{"formula": "ZnBeTe2", "sg": "R3m", "case": "interstitial H", "xc": "the study of a defect (r²SCAN+rVV10, against HSE06's band edges)", "defect formation energy at mid-gap under the most favorable growth conditions [eV]": 1.28}